PdRh2Zr (P4/mmm)
functional: DFT-r2SCAN
nearest neighbours (Rh–Pd): 2.78 Å
nearest neighbours (Zr–Rh): 2.78 Å

K2BaC2O6 (R-3m)
functional: DFT-r2SCAN
nearest neighbours (C–O): 1.29 Å
nearest neighbours (Ba–O): 2.64 Å
nearest neighbours (K–O): 2.89 Å

In2Sb2O5Cl2 (P-1)
functional: r2SCAN+rVV10
nearest neighbours (Sb–O): 1.94 Å
nearest neighbours (In–O): 2.10 Å
nearest neighbours (In–Cl): 2.53 Å

CuIrRh6 (C2/m)
functional: DFT-r2SCAN
nearest neighbours (Rh–Cu): 2.65 Å
nearest neighbours (Rh–Ir): 2.66 Å
nearest neighbours (Rh–Rh): 2.66 Å